| formula | space group | system | theory | remark | ¹⁷O principal hyperfine coupling constant (smallest in magnitude) [MHz] | oxygen-17 hyperfine interaction tensor eigenvalue with the middle absolute value [MHz] | oxygen-17 hyperfine interaction tensor eigenvalue farthest from zero [MHz] | core correction A1c to the ¹⁷O Fermi-contact hyperfine coupling [MHz] |
|---|---|---|---|---|---|---|---|---|
| monoclinic hafnium oxide | P2₁/c | Si–H defect pair (Si_Hf–Hᵢ), charge 0, spin 1/2, about C1 symmetry, nucleus: O with 3 Hf at 2.06 to 2.16 Å, 2.85 Å from the atom with the most spin | HSE06 | this charge is never the stable one | -16.9 | -17.0 | -26.4 | 2.03 |
| theta-alumina | - | missing Al atom, charge +2, spin 3/2, on the Al site with 4 O at a mean 1.77 Å, about C1 symmetry, nucleus: O with 1 O at 1.32 Å and 2 Al at 1.92 to 2.10 Å, 5.35 Å from the atom with the most spin | HSE06 | a lower, rearranged state exists; the state is in doubt; the ground state is unsure | 7.52 | 8.90 | -48.8 | 15.2 |
| monoclinic zirconia | P2₁/c | Zr self-interstitial, charge -1, spin 1/2, about C1 symmetry, nucleus: O with 5 Zr at 2.12 to 2.34 Å, 4.71 Å from the atom with the most spin | HSE06 | - | -12.9 | -13.4 | -17.1 | 0.46 |
| α-quartz silica | P3₂21 | As–As defect pair (As_Si–As_Si), charge +1, spin 1/2, about C1 symmetry, nucleus: O with 1 Si at 1.66 Å and 1 As at 1.68 Å, 4.41 Å from the atom with the most spin | HSE06 | this charge is never the stable one | -3.82 | -3.96 | -12.1 | 2.00 |
| monoclinic InGaZnO₄ (IGZO) | P2/m | Hf–vacancy defect pair (Hf_In–v_Zn), Ga and Zn ordered in rows, charge 0, spin 1/2, on the In site with 6 O at a mean 2.19 Å, about C1 symmetry, nucleus: O with 2 Ga at 1.86 to 2.18 Å and 2 Zn at 2.01 to 2.02 Å, 2.53 Å from the atom with the most spin | HSE06 | this charge is never the stable one | 1.28 | 1.49 | -41.8 | 12.0 |
| cubic indium oxide | - | Y incorporated on the In sublattice, charge +1, spin 1/2, on the In site with 6 O at a mean 2.19 Å, about C2 symmetry, nucleus: O with 4 In at 2.11 to 2.25 Å, 2.9 Å from the atom with the most spin, mean of 2 alike | HSE06 | - | 4.81 | 5.05 | -9.89 | 4.15 |
| wurtzite zinc oxide | P6₃mc | P incorporated on the O sublattice, charge 0, spin 1/2, about C1 symmetry, nucleus: O with 4 Zn at 1.97 to 1.99 Å, 3.29 Å from the atom with the most spin | HSE06 | - | -8.48 | -8.68 | -27.6 | 5.23 |